Hg2Te [Cmcm], compare: mixture
functional: BEEF-vdW
remark: relaxed again to a b axis 22% longer than its try's
E$_f$ (BEEF-vdW): 0.099 eV atom⁻¹
σ(ΔE$_f$) over the BEEF-vdW ensemble: 0.127 eV atom⁻¹
uncertainty in the energy above the competing-phase mixture: 57 meV atom⁻¹
ensemble fraction with E < E(competing-phase mixture): 2 %

monoclinic FeGa$_2$Te$_5$ [P2$_1$/c]
functional: r2SCAN+rVV10
net magnetization: 0.0 μB per atom

orthorhombic Nb$_5$Ru$_4$B [Cmcm]
functional: r²SCAN
cell volume per atom: 15 Å³ per atom

Mn2FeRe2F15 [Cc]
functional: r2SCAN+U
net magnetization: 0.0 μB per atom

monoclinic AuRhGe$_2$S$_6$ [Pc]
functional: r2SCAN+rVV10
cell volume per atom: 21 Å³ per atom

BaGa5Si3 [P4mm]
functional: r²SCAN
computed band gap: 0.0 eV

monoclinic MnTi$_2$Ta$_{17}$Nb$_4$S$_{16}$ [Pm]
functional: LDA
net magnetization: 0.0 μB per atom

Ba3Fe2Sc2As2O5 [I4/mmm], double counting: following, bands: pbesol, kelvin: 600
functional: PBEsol+DMFT at 600 K
minimum of the magnetic-ion character at the VBM and at the CBM (DMFT, 0 if gapless or if the gap is set by a wide band): 0.00 %